With r2SCAN+rVV10, we obtain for the reaction Si-F + H2O → Si-OH + HF of one molecule with one Si-F bond in FSG (SiOF) with 7 at.% F (modeled as Si₃₆F₈O₆₈) (at one 1.58 Å bond picked as typical, with the attacked Si bonded to F at 1.58, O at 1.60, O at 1.61 and O at 1.61 Å, and the leaving F to 1 Si, at the transition state) (remark: the glass is a bond-switching model) an imaginary wavenumber with the rest of the glass held still of 650 cm-1, a distance from the attacked Si to the leaving F of 1.98 Å, a distance from the attacked Si to the molecule's O of 1.76 Å, a distance from the molecule's O to the transferred H of 1.14 Å and a distance from the leaving F to the transferred H of 1.25 Å.
With r2SCAN+rVV10, we obtain for the reaction Si-CH3 + NH3 → Si-NH2 + CH4 of one molecule with one Si-CH3 bond in hydrogenated amorphous silicon carbide (a-SiC:H, 42 at.% H, Si₄₀C₄₄H₆₀ cell) (at one 1.85 Å bond picked for a low transition state, with the attacked Si bonded to 4 C, and the leaving C to 3 H and 1 Si at angles of 105°, 111° and 116° to the bond, at the transition state) (remark: the glass is a bond-switching model) an imaginary wavenumber with the rest of the glass held still of 677 cm-1, a distance from the attacked Si to the leaving C of 2.58 Å, a distance from the attacked Si to the molecule's N of 1.87 Å, a distance from the molecule's N to the transferred H of 1.12 Å and a distance from the leaving C to the transferred H of 1.74 Å.
Calculations on the reaction Si-CH3 + H2S → Si-SH + CH4 of one molecule with one Si-CH3 bond in organosilicate glass (SiCOH) with CH3/Si = 2/3 (Si₂₇C₁₈O₄₅H₅₄ model) (transition state for one representative 1.84 Å Si–C bond, attacked Si coordinated by 3 O and 1 C, leaving C by 3 H and 1 Si at 111°, 111° and 111° to that bond) with r2SCAN+rVV10 (remark: the glass is a bond-switching model) yield an imaginary wavenumber with the rest of the glass held still of 741 cm-1, a distance from the attacked Si to the leaving C of 2.15 Å, a distance from the attacked Si to the molecule's S of 2.48 Å, a distance from the molecule's S to the transferred H of 1.79 Å and a distance from the leaving C to the transferred H of 1.29 Å.
Calculations on the reaction Si-N + H2 → Si-H + H-N of one molecule with one Si-N bond in a-SiBCN containing 8 at.% H (Si₂₈B₂₄N₅₄C₈H₁₀ cell) (at one 1.74 Å bond picked as typical, with the attacked Si bonded to 4 N, and the leaving N to 1 B and 2 Si at angles of 116° and 121° to the bond, at the transition state) with r2SCAN+rVV10 (remark: the glass is a bond-switching model; other bonds change too; the attacked bond doesn't fully break) yield an imaginary wavenumber with the rest of the glass held still of 1181 cm-1, a distance from the attacked Si to the leaving N of 1.90 Å, a distance from the attacked Si to the molecule's attacking H of 1.68 Å, a distance from the molecule's attacking H to the transferred H of 1.15 Å and a distance from the leaving N to the transferred H of 1.22 Å.
Calculations on the reaction Si-Si + H2O → Si-OH + H-Si of one molecule with one Si-Si bond in a-SiO_x with x = 1.5 (simulation cell: Si₄₄O₆₆) (at one 2.33 Å bond picked as typical, with the attacked Si bonded to 3 O and 1 Si, and the leaving Si to 1 O and 3 Si at angles of 104°, 108° and 114° to the bond, at the transition state) with r2SCAN+rVV10 (remark: the glass is a bond-switching model; other bonds change too; the highest of 2 saddles) yield an imaginary wavenumber with the rest of the glass held still of 703 cm-1, a distance from the attacked Si to the leaving Si of 2.33 Å, a distance from the attacked Si to the molecule's O of 1.94 Å, a distance from the molecule's O to the transferred H of 1.57 Å and a distance from the leaving Si to the transferred H of 1.62 Å.
Calculations on the reaction Si-CH3 + H2O → Si-OH + CH4 of one molecule with one Si-CH3 bond in low-k organosilicate glass (SiCOH) with a 1:3 CH3:Si ratio (Si₃₀C₁₀O₅₅H₃₀ supercell) (at one 1.83 Å bond picked as typical, with the attacked Si bonded to O at 1.61, O at 1.62, O at 1.64 and C at 1.83 Å, and the leaving C to 3 H and 1 Si at angles of 110°, 111° and 112° to the bond, at the transition state) with r2SCAN+rVV10 (remark: the glass is a bond-switching model) yield an imaginary wavenumber with the rest of the glass held still of 1181 cm-1, a distance from the attacked Si to the leaving C of 2.18 Å, a distance from the attacked Si to the molecule's O of 1.83 Å, a distance from the molecule's O to the transferred H of 1.22 Å and a distance from the leaving C to the transferred H of 1.37 Å.
Calculations on the reaction Si-O + NH3 → Si-NH2 + H-O of one molecule with one Si-O bond in ordinary-density a-SiO₂ constructed with a bond-switching algorithm (TS, one representative site with initial d(Si–O) = 1.62 Å and ∠Si–O–Si = 157°, attacked Si neighbors 4 O, leaving O neighbors 2 Si) with r2SCAN+rVV10 (remark: the glass is a bond-switching model) yield an imaginary wavenumber with the rest of the glass held still of 303 cm-1, a distance from the attacked Si to the leaving O of 2.54 Å, a distance from the attacked Si to the molecule's N of 1.81 Å, a distance from the molecule's N to the transferred H of 1.13 Å and a distance from the leaving O to the transferred H of 1.40 Å.
With r2SCAN+rVV10, we obtain for the reaction Ti-O + H2 → Ti-H + H-O of one molecule with one Ti-O bond in amorphous phase of TiO₂ (transition state for one 1.83 Å Ti–O bond chosen for a low TS energy, attacked Ti bonded to 6 O, leaving O bonded to 2 Ti with a bond angle of 146°) (remark: a learned potential made the glass; other bonds change too; reducing the cations instead may be far more favourable; the attacked bond doesn't fully break; a higher saddle may lie on the way) an imaginary wavenumber with the rest of the glass held still of 371 cm-1, a distance from the attacked Ti to the leaving O of 1.97 Å, a distance from the attacked Ti to the molecule's attacking H of 2.50 Å, a distance from the molecule's attacking H to the transferred H of 1.06 Å and a distance from the leaving O to the transferred H of 1.14 Å.
With r2SCAN+rVV10, we obtain for the reaction Si-N + H2O → Si-OH + H-N of one molecule with one Si-N bond in amorphous phase of Si₄O₅N₂ (at one 1.75 Å bond picked for a low transition state, with the attacked Si bonded to 2 O and 2 N, and the leaving N to 3 Si at angles of 115° and 129° to the bond, at the transition state) (remark: a learned potential made the glass; the attacked bond doesn't fully break) an imaginary wavenumber with the rest of the glass held still of 1096 cm-1, a distance from the attacked Si to the leaving N of 1.93 Å, a distance from the attacked Si to the molecule's O of 1.81 Å, a distance from the molecule's O to the transferred H of 1.21 Å and a distance from the leaving N to the transferred H of 1.30 Å.
With r2SCAN+rVV10, we obtain for the reaction P-O + H2 → P-H + H-O of one molecule with one P-O bond in P2O5-SiO2 glass with an atomic ratio Si:P of 8:1 (model composition Si₃₂P₄O₇₄) (transition-state structure at a typical bond of length 1.57 Å, where the P under attack has 4 O neighbors and the departing O has 1 P and 1 Si, at 153° to the bond) (remark: the glass is a bond-switching model; the highest of 2 saddles; the H passes by way of another atom; a higher saddle may lie on the way) an imaginary wavenumber with the rest of the glass held still of 1483 cm-1, a distance from the attacked P to the leaving O of 1.58 Å, a distance from the attacked P to the molecule's attacking H of 1.74 Å, a distance from the molecule's attacking H to the transferred H of 1.05 Å and a distance from the leaving O to the transferred H of 2.56 Å.
Calculations on the reaction Si-CH3 + NH3 → Si-NH2 + CH4 of one molecule with one Si-CH3 bond in a-SiCN:H (39 at.% H, Si₃₆N₂₂C₂₈H₅₄) (one bond picked for low TS energy, initial length 1.86 Å, attacked Si coordination: 2 N + 2 C, leaving C coordination: 3 H + 1 Si (110°, 111°, 112° to the bond), values at the TS) with r2SCAN+rVV10 (remark: the glass is a bond-switching model) yield an imaginary wavenumber with the rest of the glass held still of 1249 cm-1, a distance from the attacked Si to the leaving C of 2.32 Å, a distance from the attacked Si to the molecule's N of 1.87 Å, a distance from the molecule's N to the transferred H of 1.21 Å and a distance from the leaving C to the transferred H of 1.50 Å.
Calculations on the reaction Si-O + H2 → Si-H + H-O of one molecule with one Si-O bond in Si₂₂C₂₂O₃₃H₆₆ model of organosilicate glass (SiCOH) with a methyl-to-silicon ratio of 1 (TS, one typical site with d(Si–O) = 1.63 Å and ∠Si–O–Si = 148° before reaction, attacked Si bound to 3 O + 1 C, leaving O to 2 Si) with r2SCAN+rVV10 (remark: the glass is a bond-switching model) yield an imaginary wavenumber with the rest of the glass held still of 513 cm-1, a distance from the attacked Si to the leaving O of 1.92 Å, a distance from the attacked Si to the molecule's attacking H of 1.68 Å, a distance from the molecule's attacking H to the transferred H of 1.21 Å and a distance from the leaving O to the transferred H of 1.08 Å.
With r2SCAN+rVV10, we obtain for the reaction Si-O + HCl → Si-Cl + H-O of one molecule with one Si-O bond in amorphous silicon oxycarbide with 9% C and no H (modelled as Si42C10O64) (at one 1.66 Å bond picked as typical, with the attacked Si bonded to 3 O and 1 C, and the leaving O to 2 Si at an angle of 129° to the bond, at the transition state) (remark: the glass is a bond-switching model) an imaginary wavenumber with the rest of the glass held still of 84 cm-1, a distance from the attacked Si to the leaving O of 1.89 Å, a distance from the attacked Si to the molecule's Cl of 2.45 Å, a distance from the molecule's Cl to the transferred H of 1.72 Å and a distance from the leaving O to the transferred H of 1.04 Å.
Calculations on the reaction Si-H + NH3 → Si-NH2 + H2 of one molecule with one Si-H bond in hydrogenated amorphous silicon carbonitride (SiCN:H) with 21% H (modelled as Si46N32C26H28) (at one 1.49 Å bond picked for a low transition state, with the attacked Si bonded to 1 H and 3 N, and the leaving H to 1 Si, at the transition state) with r2SCAN+rVV10 (remark: the glass is a bond-switching model; other bonds change too; the highest of 2 saddles) yield an imaginary wavenumber with the rest of the glass held still of 761 cm-1, a distance from the attacked Si to the leaving H of 2.61 Å, a distance from the attacked Si to the molecule's N of 1.79 Å, a distance from the molecule's N to the transferred H of 1.29 Å and a distance from the leaving H to the transferred H of 1.03 Å.
Calculations on the reaction Si-N + NH3 → Si-NH2 + H-N of one molecule with one Si-N bond in a-SiOCN containing 11 at.% H (Si₄₀O₄₀N₁₈C₁₀H₁₄ cell) (at one 1.73 Å bond picked as typical, with the attacked Si bonded to 2 O, 1 N and 1 C, and the leaving N to 3 Si at angles of 116° and 118° to the bond, at the transition state) with r2SCAN+rVV10 (remark: the glass is a bond-switching model; the attacked bond doesn't fully break; a higher saddle may lie on the way) yield an imaginary wavenumber with the rest of the glass held still of 531 cm-1, a distance from the attacked Si to the leaving N of 1.92 Å, a distance from the attacked Si to the molecule's N of 1.94 Å, a distance from the molecule's N to the transferred H of 1.47 Å and a distance from the leaving N to the transferred H of 1.16 Å.
Calculations on the reaction Si-N + HF → Si-F + H-N of one molecule with one Si-N bond in amorphous silicon nitride with 20 at.% incorporated H (SiN:H, simulated as Si₄₄N₆₂H₂₆) (at one 1.78 Å bond picked for a low transition state, with the attacked Si bonded to 4 N, and the leaving N to 1 H and 2 Si at angles of 112° and 133° to the bond, at the transition state) with r2SCAN+rVV10 (remark: the glass is a bond-switching model; the highest of 2 saddles; the attacked bond doesn't fully break; a higher saddle may lie on the way) yield an imaginary wavenumber with the rest of the glass held still of 134 cm-1, a distance from the attacked Si to the leaving N of 1.99 Å, a distance from the attacked Si to the molecule's F of 2.30 Å, a distance from the molecule's F to the transferred H of 1.61 Å and a distance from the leaving N to the transferred H of 1.05 Å.
Calculations on the reaction Si-N + H2O → Si-OH + H-N of one molecule with one Si-N bond in SiN:H (Si-rich, amorphous, H content 13 at.%, model Si₅₂N₅₆H₁₆) (at one 1.78 Å bond picked for a low transition state, with the attacked Si bonded to 3 N and 1 Si, and the leaving N to 3 Si at angles of 103° and 113° to the bond, at the transition state) with r2SCAN+rVV10 (remark: the glass is a bond-switching model) yield an imaginary wavenumber with the rest of the glass held still of 960 cm-1, a distance from the attacked Si to the leaving N of 2.01 Å, a distance from the attacked Si to the molecule's O of 1.87 Å, a distance from the molecule's O to the transferred H of 1.16 Å and a distance from the leaving N to the transferred H of 1.36 Å.
With r2SCAN+rVV10, we obtain for the reaction B-O + HCl → B-Cl + H-O of one molecule with one B-O bond in B/P co-doped amorphous silica (3 B and 2 P per 14 Si, Si₂₈B₆P₄O₇₅ supercell) (at one 1.35 Å bond picked for a low product, with the attacked B bonded to 3 O, and the leaving O to 1 B and 1 Si at an angle of 134° to the bond, at the transition state) (remark: the glass is a bond-switching model; the attacked bond doesn't fully break) an imaginary wavenumber with the rest of the glass held still of 423 cm-1, a distance from the attacked B to the leaving O of 1.48 Å, a distance from the attacked B to the molecule's Cl of 2.58 Å, a distance from the molecule's Cl to the transferred H of 1.96 Å and a distance from the leaving O to the transferred H of 1.03 Å.
With r2SCAN+rVV10, we obtain for the reaction Si-O + NH3 → Si-NH2 + H-O of one molecule with one Si-O bond in amorphous phase of Al₂SiO₅ (transition-state structure at a typical bond of length 1.61 Å, where the Si under attack has 4 O neighbors and the departing O has 1 Si and 1 Al, at 150° to the bond) (remark: a learned potential made the glass; other bonds change too; the highest of 2 saddles; the attacked bond doesn't fully break; a higher saddle may lie on the way) an imaginary wavenumber with the rest of the glass held still of 328 cm-1, a distance from the attacked Si to the leaving O of 1.76 Å, a distance from the attacked Si to the molecule's N of 3.07 Å, a distance from the molecule's N to the transferred H of 1.87 Å and a distance from the leaving O to the transferred H of 1.00 Å.
Calculations on the reaction Si-Si + NH3 → Si-NH2 + H-Si of one molecule with one Si-Si bond in hydrogenated amorphous silicon (a-Si:H) containing 10% hydrogen (H₁₂Si₁₀₈ supercell) (at one 2.33 Å bond picked as typical, with the attacked Si bonded to 4 Si, and the leaving Si to 4 Si at angles of 98°, 99° and 102° to the bond, at the transition state) with r2SCAN+rVV10 (remark: a learned potential made the glass; other bonds change too) yield an imaginary wavenumber with the rest of the glass held still of 1057 cm-1, a distance from the attacked Si to the leaving Si of 2.70 Å, a distance from the attacked Si to the molecule's N of 2.66 Å, a distance from the molecule's N to the transferred H of 1.55 Å and a distance from the leaving Si to the transferred H of 1.71 Å.